zinc-blende GaP (space group F-43m), Zn interstitial (Zn_i) | DFT-HSE06 (remark: the guest may have taken a host atom's site) | Zn–P nearest-neighbour bond length for charge 0 2.23 Å